Simulation summary

HSE06 ΔSCF on r²SCAN+rVV10 geometries run on am-InGaZnO4 with a surface OH concentration of 6.9 per nm², O atom (in C5H8InO3; bonded to C and In; one of 2 alike) of the adsorbed product of the step O-In(acac)2* + H2O → O-In(OH)(acac)* + Hacac (earlier: In(acac)3 binds at O-H and loses acac as Hacac), adsorbed at an areal density of 0.86/nm² (remark: not checked against measurements; one small patch, and a learned potential made the glass; the surface is metastable, as it has a lower form; the product may have lower forms) finished: core-level O 1s binding-energy shift (relative to O bonded to C and In in gaseous In(acac)3) = -0.51 eV
r²SCAN+rVV10//rev-vdW-DF2 run on decomposition of HI* to H* and I* on the (110) surface of Mo3Si, Si-terminated and precovered with 6.7 I per nm², in-plane cell area 1.35 nm² (remark: the same calculation in rev-vdW-DF2 missed its lab check on clean surfaces' barriers; it binds differently on the clean surface) finished: energy of the transition state less that on the clean surface, both relative to the gas = 0.65 eV
PBEsol on rescaled r²SCAN geometries run on niobium arsenide NbAs (I41md), free-standing [100] NW (diameter 1.65 nm), 42 atoms per unit cell, composition Nb21As21 (remark: not checked against measurements; partly reconstructed from the ideal cut) finished: excess energy over the bulk crystal (0 K) = 0.569 eV/atom, excess energy per nominal surface area (0 K) = 2.16 J/m²
r²SCAN+rVV10 run on clean Ir(111) surface, band of the C-H stretch of CH3 bonded to N (the highest in wavenumber of 3 such; 2 modes per cell) at the reacting site before the step NMe2* + H* → HNMe2 (earlier: HNMe2 dissociates at a bond to H), in-plane cell area of 1.0 nm² (remark: such values missed their lab check in r2SCAN+rVV10) finished: harmonic wavenumber (intensity-weighted mean) = 3011 cm-1, anharmonic wavenumber (Morse estimate) = 2863 cm-1, harmonic wavenumber with D in place of H = 2205 cm-1
rev-vdW-DF2 run on bilayer of BiTeCl (Cl-Bi-Te from the bottom) on BiTeCl (Te-Bi-Cl from the bottom) in AbC AbC stacking, stacking listed bottom to top, anions in uppercase (remark: not checked against measurements) finished: interlayer shear mode of rigid layers = 14.5 cm-1, interlayer breathing mode of rigid layers = 22.5 cm-1
RPBE//rev-vdW-DF2 run on reaction 3/2 [Cu(iPr-amd)]2(g) + 4 Al(CH3)3(g) → Cu3Al(s) + 3 Al(iPr-amd)(CH3)2(g) + 3 C2H4(g) + 3 H2(g), iPr-amd: N,N'-diisopropylacetamidinate (remark: this method missed its lab check, putting depositions too far uphill) finished: electronic reaction energy = -3.37 eV, reaction free energy with each gas at 1 bar (200 °C) = -5.38 eV, reaction free energy with each gas at 1 bar (300 °C) = -5.72 eV, reaction free energy with each gas at 1 bar (400 °C) = -6.05 eV
rev-vdW-DF2 run on cleavage of the ring–O bond in cyclo[C(CH3)(O)CHCHCHCH]*, giving (MeCp)* and O*, on the (100) face of rhodium finished: C-O distance in the transition state (breaking bond) = 2.06 Å, magnitude of the transition state's imaginary frequency (rigid slab) = 320 cm-1, net Bader charge on the adsorbate in the transition state = -0.74 e, zero-point correction to the forward barrier = -0.10 eV
rev-vdW-DF2//r²SCAN+rVV10 run on Ni(111) surface with an adatom, reaction Ni* + 3 PF3(g) → Ni(PF3)3(g) at the added Ni atom (originally bonded to 3 Ni), surface area of 1.30 nm² per cell (remark: not checked against measurements) finished: overall reaction energy per atom removed = -1.56 eV
HSE06 on r²SCAN geometries run on a-InZnO (In:Zn = 5:1), In atom (bonded to 5 O; 3.52 Å from the defect) at interstitial H (charge +1; as a hydroxyl; nearest metals Zn at 2.4 Å, In at 2.6 Å, Zn at 2.7 Å, In at 2.7 Å and In at 2.8 Å) (remark: such values missed their lab check, which had only other elements; a learned potential made the glass) finished: quadrupole coupling C_Q of ¹¹⁵In = -187 MHz
r2SCAN run on amorphous In-Ga oxide (In:Ga = 1:2), O atom (bonded to 1 In and 2 Ga; 2.46 Å from the defect) at an O vacancy holding one H (charge +1; as H on metal; the missing O was bonded to 3 Ga; nearest metals Ga at 1.6 Å, Ga at 2.8 Å, Ga at 2.9 Å, In at 3.1 Å and Ga at 3.5 Å) (remark: not checked against measurements; a learned potential made the glass; without the cell's charged background, about 0.2 eV higher per unit of positive charge; with the core hole its sign may differ) finished: initial-state O 1s binding-energy shift (relative to its element's mean in the defect-free film) = -0.05 eV, initial-state O 1s binding-energy shift (relative to the same atom without the defect) = 0.42 eV
r2SCAN run on orthorhombic O3PbZr, substitutional vanadium on the Pb site, 4h Wyckoff site, 8 O neighbours, mean distance 2.73 Å finished: distance from the V atom to its nearest neighbour, O (charge +3) = 1.61 Å, displacement of the V atom from the lattice site (charge +3) = 1.02 Å, distance from the V atom to its nearest neighbour, O (charge +2) = 1.81 Å, displacement of the V atom from the lattice site (charge +2) = 0.61 Å, distance from the V atom to its nearest neighbour, O (charge +1) = 1.94 Å, displacement of the V atom from the lattice site (charge +1) = 0.55 Å
HSE06 run on ferroelectric orthorhombic HfO2, substitutional W on the Hf site, charge 0, spin 1, about C1 symmetry, nucleus: O with 1 W at 2.04 Å and 2 Hf at 2.13 to 2.14 Å, 2.04 Å from the atom with the most spin (remark: the electron may be partly the host's own) finished: principal ¹⁷O hyperfine value (smallest in size) = 0.77 MHz, principal ¹⁷O hyperfine value (middle in size) = -1.82 MHz, principal ¹⁷O hyperfine value (largest in size) = 6.89 MHz, core-polarization part of the isotropic ¹⁷O hyperfine coupling = 2.00 MHz
r2SCAN run on CuAu-I ordered InGaAs2 (P-4m2), Be on Ga's site next to Si on In's site, In and Ga in alternate (001) planes (the real alloy is mostly random), charge 0, C1 symmetry, local vibrational mode: the 2nd highest of 6 finished: harmonic wavenumber = 425 cm-1, harmonic wavenumber (64-site cell, one k-point) = 413 cm-1
ωB97M-V/SMD//B3LYP-D4 run on Si-H bond cleavage in Si(OSiH3)(SiH3)2-H (cluster model of Si native oxide) by aqueous NH2O⁻, plus 3 explicit H2O, etchant conc. 1 M, proceeding associatively on a path other than the lowest found (remark: this method missed its lab check) finished: Gibbs energy barrier at 25 °C (largest rise from the reactants or any minimum reached first) = 73.1 kJ/mol
r2SCAN run on one H sitting in an O vacancy of amorphous In-Sn oxide having In:Sn = 9:1, charge +1, H coordinated by 2 In (1.83 Å, 1.91 Å), nearest-neighbour O of H at 2.61 Å (remark: a learned potential made the glass; this method's wavenumbers just missed their lab check) finished: highest harmonic wavenumber of H = 1660 cm-1, Bader charge of H = -0.45 e
r²SCAN+rVV10 run on a 6-layer stack of WS2 in AbA BcB CaC BcB CaC AbA stacking, sites lettered from the bottom, anions in capitals (remark: not checked against measurements) finished: interlayer binding energy (per interface) = 22.39 meV/Å²
r²SCAN on r²SCAN+rVV10 geometries run on amorphous Al2SiO5 network, reaction Al-O + NH3 → Al-NH2 + H-O of one molecule with one Al-O bond, for the bond that gave the lowest TS in the search (remark: barely checked against measurements; a learned potential made the glass; probably about 0.2 eV too low, to judge by coupled cluster on molecules; the search is unsure in glasses with a metal; the attacked bond doesn't fully break; includes the molecule's move from another atom, where it may react more easily) finished: activation barrier (from the molecule's lowest state beside the bond) = 1.41 eV
r²SCAN-D4/SMD//B3LYP-D4 run on cleavage by aqueous H3PO4 of the Ta–N bond in a TaO(OH)2-NHTaO(OH)2 cluster modeling the oxidized surface of tantalum nitride, 3 additional explicit water molecules, 1 M etchant, pathway in which the metal first binds the incoming group (remark: this method missed its lab check; no saddle was found, so a constrained structure stands in for it; includes the metal's uptake of water; the metal may hold too few waters; forms with a further bridge, which can be much lower, were left out) finished: Gibbs energy of the third transition state relative to the separated reactants (Ta-N breaks, 25 °C) = -111.0 kJ/mol
DD-PBE0 on HSE06 geometries run on wurtzite OZn, substitutional Cu on the Zn site complexed with substitutional N on the O site, charge +3, spin 1/2, about Cs symmetry, nucleus: O with 1 N at 1.25 Å, 1.25 Å from the atom with the most spin (remark: may be spin-contaminated) finished: isotropic ¹⁷O hyperfine coupling a = -41.8 MHz, axial ¹⁷O hyperfine coupling b (A∥ = a + 2b) = 42.9 MHz, quadrupole coupling eQVzz/h of ¹⁷O = -7.44 MHz, net spin on the atom (in its Voronoi cell) = 0.449 electrons
PBEsol with a finer k-mesh on r²SCAN+rVV10 geometries run on a shorted capacitor of polar (Pca21) Hf0.5Zr0.5O2 (001) between RuAl(110) electrodes, 8 cation planes thick, ordered alloy, CsCl-type RuAl strained to fit the film, abrupt single-domain model, polarization counted from cubic fluorite, with 1/2 O removed and 1/2 N added for each outermost cation at its top interface, polarized toward the top interface (remark: the same calculation in HSE06 missed its lab check) finished: electron barrier (interface that the polarization points away from) = 1.38 eV, electron barrier (interface that the polarization points toward) = 1.43 eV, hole barrier (interface that the polarization points away from) = 2.66 eV, hole barrier (interface that the polarization points toward) = 2.61 eV
harmonic transition-state theory on optB88-vdW//rev-vdW-DF2 run on reaction Ru(dmbd)(CO)3* → Ru(CO)3* + dmbd* on Al-terminated RuAl(100) precovered with 22.3 Ru per nm², 1.61 nm² cell, dmbd: 2,3-dimethylbutadiene (remark: the same calculation in rev-vdW-DF2 missed its lab check on clean surfaces' barriers; an adsorbed state may be short-lived; it may split as it lands; the surface itself rearranges; the layer rearranges into a higher form than its reference, and a lower one may exist; the search may have missed a lower arrangement of the layer; no saddle was found on the path; may be too fast, as any rise to the separated fragments isn't counted) finished: log10 of the forward rate constant in s⁻¹ (200 °C) = 11.1, log10 of the forward rate constant in s⁻¹ (300 °C) = 11.6, log10 of the forward rate constant in s⁻¹ (400 °C) = 11.9
r²SCAN+rVV10 run on monolayer CuAlP2Se6 in the CuInP2S6 structure, relaxed from a polar starting point, upward polarization (remark: not checked against measurements; another form is lower than the polar one) finished: valence band maximum relative to the vacuum above (at K) = -5.537 eV, conduction band minimum relative to the vacuum above (at Γ) = -3.760 eV
HSE06 on r²SCAN geometries run on amorphous In-Ga oxide (In:Ga = 3:1), O atom (bonded to 3 In and 1 Ga; to 2 In and 1 Ga without the defect; 3.60 Å from the defect) at an O vacancy with one H 2.3 Å away (charge -1; as H on metal; the missing O was bonded to 4 In; the metals nearest to the vacant site are Ga at 1.6 Å, In at 2.2 Å, In at 2.3 Å, In at 2.6 Å and In at 3.7 Å) (remark: such values missed their lab check; a learned potential made the glass; it may ionize in a larger cell; metals trap two of the electrons, and in HSE06 such forms are almost never as stable as charge +1) finished: quadrupole coupling C_Q of ¹⁷O = -2.49 MHz
r²SCAN + T-matrix and Boltzmann transport run on diamond-cubic Ge (Fd-3m), Na on Ge's site, charge -3, Na relaxed off the site, like an interstitial beside a vacancy, no free-carrier scattering, 1e20 defects/cm³ (remark: this method missed its lab check on dopants that give free carriers; rough, as an atom is too loosely held to be harmonic) finished: reduction of the lattice thermal conductivity at 300 K = 60 %, added thermal resistivity at 300 K = 25 m K/kW